{"compound": "amorphous HfO2 with 6.7 OH per nm²", "system": "reaction [C5H9O2]* + HfCl4 → Cl* + [C5H9O2]HfCl3* at a full inhibitor layer of pivalic acid (bound by tBuCOOH + OH* → C5H9O2* + H2O; 3.3 per nm²), 1.19 nm² cell", "method": "r2SCAN+rVV10", "remark": "one patch of a glass that a learned potential made", "TS Hf···O distance, shorter reacting contact [Å]": 2.46, "longer forming-or-breaking Hf-O distance at the TS [Å]": 2.72, "TS Cl···Hf distance, shorter reacting contact [Å]": 2.48, "longer forming-or-breaking Cl-Hf distance at the TS [Å]": 3.91}